DFT results

Calculations on the (1 1 0) Ti2CN surface (P4/mmm, #123) (4.2 Å film) with DFT (r2SCAN) (remark: doubtful: it includes the strain energy of another functional's geometry) yield a surface energy γ of 1.69 J/m^2.
Calculations on the (11-20) surface of CdZnSSe (R3m) (4.1 Å film) with DFT (PBEsol) yield a surface energy γ of 0.35 J/m^2.
Calculations on the (1 1 0) facet of TiMoSi4 (titanium molybdenum silicide) (F222, #22) (8.1 Å film) with DFT (PBE) (remark: doubtful: it includes the strain energy of another functional's geometry) yield a surface energy γ of 2.29 J/m^2.
With PBEsol+D3(BJ), we obtain for the (11-20) surface of CaAl2Ge2 (P-3m1) (8.4 Å film) (remark: doubtful: it includes the strain energy of another functional's geometry) a surface energy γ of 1.20 J/m^2.
Calculations on the (1 1 0) niobium phosphide surface (I41md, #109) (4.7 Å film) with PET-MAD-S 1.6 (machine-learned potential) yield a surface energy γ of 2.10 J/m^2.
Calculations on the (1 0 0) ordered PdSn0.5Ge0.5 surface (Pmn21, #31) (5.4 Å film) with DFT (PBEsol) (remark: doubtful: it includes the strain energy of another functional's geometry) yield a surface energy γ of 1.31 J/m^2.
With rev-vdW-DF2, we obtain for the (10-10) hexagonal close-packed lead surface (12.0 Å film) a surface energy γ of 0.46 J/m^2. Measurements on Pb (fcc, Fm-3m) find a mean surface energy of 0.56 J/m².
With DFT (PBEsol), we obtain for the (0 1 0) marcasite-type chromium diantimonide surface (16.9 Å film) a surface energy γ of 1.07 J/m^2.
Calculations on the (1 0 0) facet of BaSrTiO4 (barium strontium titanium oxide) (I4mm, #107) (3.9 Å film) with SevenNet-l3i5 (machine-learned potential) yield a surface energy γ of 0.65 J/m^2.
Calculations on the (010) surface of MgLa2TiO6 (P21/c) (5.6 Å film) with revPBE (remark: doubtful: it includes the strain energy of another functional's geometry) yield a surface energy γ of 0.92 J/m^2.
Calculations on the (0 1 0) facet of Cu-Au compound CuAu (C2/m, #12) (13.7 Å film) with PBE+D3(BJ) (remark: doubtful: it includes the strain energy of another functional's geometry) yield a surface energy γ of 1.79 J/m^2.
Calculations on the (10-10) zirconium nitride surface (P63/mmc, #194) (11.0 Å film) with DFT (PBEsol) yield a surface energy γ of 2.38 J/m^2.
With PBE+D3(BJ), we obtain for the (11-20) ordered Zn0.5Hg0.5Te surface (R3m, #160) (4.5 Å film) (remark: doubtful: it includes the strain energy of another functional's geometry) a surface energy γ of 0.28 J/m^2.
With DFT (PBE), we obtain for the (1 0 0) ordered In0.5Al0.5P surface (Pmn21, #31) (8.0 Å film) (remark: doubtful: it includes the strain energy of another functional's geometry) a surface energy γ of 0.61 J/m^2.
With DFT (PBE), we obtain for the (1 0 0) facet of SrSc2HfGe2 (strontium scandium hafnium germanide) (I4mm, #107) (6.3 Å film) a surface energy γ of 0.98 J/m^2.
Calculations on the (0 0 1) tetragonal lanthanum dicarbide surface (I4/mmm, #139) (16.3 Å film) with DFT-LDA yield a surface energy γ of 1.08 J/m^2.
With r2SCAN+D3(BJ)-ATM, we obtain for the (11-20) MgZn3S2Se2 surface (P3m1, #156) (10.0 Å film) (remark: doubtful: it includes the strain energy of another functional's geometry) a surface energy γ of 0.51 J/m^2.
Calculations on the (1 1 0) facet of Co-Ni-Cu compound CoNi2Cu (Pmm2, #25) (4.0 Å film) with MACE-MPA-0 (machine-learned potential) yield a surface energy γ of 1.76 J/m^2.
Calculations on the (1 0 0) In4GaP2As3 surface (Imm2, #44) (8.5 Å film) with DFT (r2SCAN) (remark: doubtful: it includes the strain energy of another functional's geometry) yield a surface energy γ of 0.63 J/m^2.
With DFT (r2SCAN), we obtain for the (100) surface of La2Si3N4O3 (P-421m) (3.9 Å film) (remark: doubtful: it includes the strain energy of another functional's geometry) a surface energy γ of 1.73 J/m^2.
Calculations on the (0 0 1) facet of HfZr2N3 (hafnium zirconium nitride) (Immm, #71) (4.8 Å film) with PET-OMAD-S (machine-learned potential) yield a surface energy γ of 2.81 J/m^2.
Calculations on the (0 0 1) α-cristobalite silica surface (8.9 Å film) with DFT (PBE) yield a surface energy γ of 1.89 J/m^2. In experiments on SiO2 (amorphous), the mean surface energy is 0.259 J/m² (296 K, heat of solution).
Calculations on the (0 1 0) ordered Hf0.5Zr0.5O2 surface (P21/m, #11) (5.4 Å film) with SevenNet-l3i5+D3(BJ) (machine-learned potential) yield a surface energy γ of 1.78 J/m^2.
With DFT-LDA, we obtain for the (0001) WSiGe surface (P3212, #153) (6.7 Å film) (remark: doubtful: it includes the strain energy of another functional's geometry) a surface energy γ of 1.99 J/m^2.